Ge2Ga2Te5 (P-3m1, trigonal), (0001)-plane biaxial strain: +1%, cell clamped out of plane by optB88-vdW → N(E) within ~0.2 eV of EF 0.338 states/eV per atom
CS2 (carbon disulphide) (P42/mnm, tetragonal) by PBEsol+D3 → cell volume per atom 25 Å^3/atom
Al4Ni2PtTi (R3m, rhombohedral) by HSE → computed band gap 0.0 eV
ordered Hf0.8Zr0.2Se1.6Te0.4 (P3m1, trigonal) by vdW-DF-cx (remark: doubtful: it includes the strain energy of another functional's geometry) → formation energy -1.3 eV per atom
NbZrSe2Te2 (Cm) by r²SCAN-L → N(E) within ~0.2 eV of EF 0.563 states/eV per atom
PbSnLi8O8 (Amm2, orthorhombic) by rMGGAC → CBM effective mass 0.60 m₀
Mn2Na2CsF7 (I4/mmm, tetragonal) by PBE+U → computed k-mesh bandgap (can be wider than the actual bandgap, values under 0.1 eV given as 0) 3.77 eV
TiPt9Cu2 (I4/mmm), I4/mmm order with 67% unlike pairs by MACE-MPA-0 (machine-learned potential) → cell volume per atom 15 Å^3/atom
MoTi3 (I4/mmm, tetragonal) by PET-MAD-S 1.6 (machine-learned potential) → cell volume per atom 17 Å^3/atom
cubic TaPb2ScO6 by HSE → cell volume per atom 13 Å^3/atom
B3Al5As3Sb5 (R3m, rhombohedral) by r²SCAN+D3(BJ)+SOC (remark: doubtful: it includes the strain energy of another functional's geometry) → formation energy 0.0 eV per atom
Ta2VSe4 (C2/m, monoclinic) by PET-OMat-S (machine-learned potential) → cell volume per atom 20 Å^3/atom